Calculated properties

Calculations on Y on Si's site in IrSi (space group Pnma) with DFT-r2SCAN yield a net Bader charge of yttrium of 1.67 e, an Y magnetic moment of 0 μ_B, an Ω_rel of 13.9 Å3, a nearest Y–Ir separation of 2.65 Å and a nearest Y–Si separation of 2.92 Å.
With r2SCAN on r2SCAN+rVV10 geometries, we obtain for a surface Y atom (bonded to 5 O, and to O of the adsorbate; 1.5 Å below the adsorbate-free surface's top heavy atom) beside reacted EtOH (split into C2H5O (on Y) and H (on O)) on hydroxylated (111)-oriented slab of bixbyite Y2O3 with 3.1 bridged OH groups per nm² (coverage 0.52 per nm²) (remark: other products may be lower) an atoms-in-molecules (AIM) charge on Y in the ground state of 2.22 e and a q_Bader(Y) with the core hole (hole charge included) of 2.53 e.
Calculations on an added yttrium atom in amorphous SiO2 with OH/Si = 1/6 (charge +2, mean over cells' lowest sites) with DFT-r2SCAN (remark: the glass is a bond-switching model) yield a QB(Y) of 1.96 e and a net spin moment of 1 μ_B.